{"compound": "2H-MoS2", "system": "oxygen atom occupying a sulfur lattice site (O_S), 2H phase, experimental lattice constants, charge state 0, C_3v symmetry", "method": "HSE06", "interatomic distance d_O–Mo from the defect O, averaged over 3 adjacent Mo atoms [Å]": 2.054}